{"compound": "the reaction PhEt* → cyclo[C(CHCH3)CHCHCHCHCH]* + H* on Ru(0001)", "system": "PhEt: ethylbenzene", "method": "harmonic transition-state theory on rev-vdW-DF2", "remark": "this method missed its lab check on barriers", "log10(k1/s⁻¹), forward step, T = 200 °C": 11.7, "log10(k1/s⁻¹), forward step, T = 300 °C": 11.9, "log10(k1/s⁻¹), forward step, T = 400 °C": 12.0, "300 °C reverse rate constant per site at unit coverages, log10(k/s⁻¹)": 6.3, "log10 γ at 300 °C, γ = reaction probability per gas-surface collision": 0.0}
{"compound": "MoOCl* dissociation to MoCl* + O* at the (110) surface of molybdenum", "method": "harmonic transition-state theory on optB88-vdW//rev-vdW-DF2", "remark": "the same calculation in rev-vdW-DF2 missed its lab check on barriers", "log10(k1/s⁻¹), forward step, T = 200 °C": 7.7, "log10(k1/s⁻¹), forward step, T = 300 °C": 8.6, "log10(k1/s⁻¹), forward step, T = 400 °C": 9.2, "300 °C reverse rate constant per site at unit coverages, log10(k/s⁻¹)": 8.1}
{"compound": "the reaction WO* → W* + O* on W(110)", "method": "harmonic transition-state theory on r²SCAN+rVV10//rev-vdW-DF2", "remark": "the same calculation in rev-vdW-DF2 missed its lab check on barriers", "log10(k1/s⁻¹), forward step, T = 200 °C": 4.9, "log10(k1/s⁻¹), forward step, T = 300 °C": 6.3, "log10(k1/s⁻¹), forward step, T = 400 °C": 7.2, "300 °C reverse rate constant per site at unit coverages, log10(k/s⁻¹)": 0.1}
{"compound": "reaction Ni(CH2CCH2)(Cp)* → Ni(Cp)* + CH2CCH2* on Ni-terminated δ-Ni2Si(100) (axes b < a < c)", "method": "harmonic transition-state theory on optB88-vdW//rev-vdW-DF2", "remark": "the same calculation in rev-vdW-DF2 missed its lab check on barriers", "log10(k1/s⁻¹), forward step, T = 200 °C": 8.9, "log10(k1/s⁻¹), forward step, T = 300 °C": 9.6, "log10(k1/s⁻¹), forward step, T = 400 °C": 10.1, "300 °C reverse rate constant per site at unit coverages, log10(k/s⁻¹)": 8.2}
{"compound": "CH3C(CH2)NCCHN* dissociation to CH3C(CH)NCCHN* + H* on the CoSi(100) surface exposing both Co and Si", "method": "harmonic transition-state theory on optB88-vdW//rev-vdW-DF2", "remark": "the same calculation in rev-vdW-DF2 missed its lab check on barriers", "log10(k1/s⁻¹), forward step, T = 200 °C": 7.0, "log10(k1/s⁻¹), forward step, T = 300 °C": 8.2, "log10(k1/s⁻¹), forward step, T = 400 °C": 9.1, "300 °C reverse rate constant per site at unit coverages, log10(k/s⁻¹)": 11.0}
{"compound": "CH2CNCH* dissociation to CHCNCH* + H* at the (111) surface of iridium", "method": "harmonic transition-state theory on RPBE//rev-vdW-DF2", "log10(k1/s⁻¹), forward step, T = 200 °C": 8.9, "log10(k1/s⁻¹), forward step, T = 300 °C": 9.7, "log10(k1/s⁻¹), forward step, T = 400 °C": 10.2, "300 °C reverse rate constant per site at unit coverages, log10(k/s⁻¹)": 7.3}
{"compound": "the reaction CH2CHC* → CHCHC* + H* on Mo/N-terminated β-Mo2N(001)", "method": "harmonic transition-state theory on optB88-vdW//rev-vdW-DF2", "remark": "the same calculation in rev-vdW-DF2 missed its lab check on barriers; the program warned about an electronic state", "log10(k1/s⁻¹), forward step, T = 200 °C": -2.0, "log10(k1/s⁻¹), forward step, T = 300 °C": 0.7, "log10(k1/s⁻¹), forward step, T = 400 °C": 2.6}
{"compound": "the reaction Rh(acac)(CO)2* → Rh(acac)(CO)* + CO* on Rh(111) precovered with 6.4 CH3 per nm²", "system": "1.57 nm² cell, acac: acetylacetonate", "method": "harmonic transition-state theory on rev-vdW-DF2", "remark": "this method missed its lab check on clean surfaces' barriers; may be too fast, as any rise to the separated fragments isn't counted", "log10(k1/s⁻¹), forward step, T = 200 °C": 11.0, "log10(k1/s⁻¹), forward step, T = 300 °C": 11.3, "log10(k1/s⁻¹), forward step, T = 400 °C": 11.6, "log₁₀ of the reaction probability per gas-surface collision at 300 °C, without blocking by the layer": 0.0}